Calculated properties

| Compound | Symmetry | Case | Method | Remark | Result |
|---|---|---|---|---|---|
| YInGa₃Al₃N₈ | Pm, #6 | - | PBEsol | - | electron effective mass 0.22 m_e |
| BiSb3Se4Te2 | Pm | - | SevenNet-l3i5+D3(BJ) (machine-learned potential) | - | shear modulus (Hill average) 16.72 GPa; Young's modulus (Hill average) 43.63 GPa; Poisson's ratio (Hill average) 0.305 |
| ZrTiGe₂ | P6̄m2, #187 | (112̄0) surface plane, film 4.0 angstroms in thickness | LDA | - | density of states within about 0.2 eV of the Fermi level 1.082 states/eV per atom |
| HfMoWTiO₈ | Pm, #6 | - | SCAN | doubtful: it includes the strain energy of another functional's geometry | energy of mixing from HfW2TiO8 and HfMo2TiO8 in the P2/m structure -10.47 meV/atom |